Calculated properties

## InGaZnO4 in the amorphous phase, O atom (bonded to 1 In and 2 Ga; 3.99 Å from the defect) at interstitial H (charge -1; as H on metal; nearest metals Zn at 1.6 Å, In at 2.1 Å, Zn at 2.8 Å, In at 3.0 Å and Ga at 3.3 Å)
DFT (r2SCAN) results
remark: not checked against measurements; a learned potential made the glass; usually not the lowest form at this charge; without the cell's charged background, about 0.2 eV higher per unit of positive charge; with the core hole its sign may differ
O 1s binding energy shift in the initial-state approximation, relative to the O mean in the pristine film: 0.09 eV
initial-state contribution to the O 1s binding energy shift, referenced to the same atom with no defect present: 0.06 eV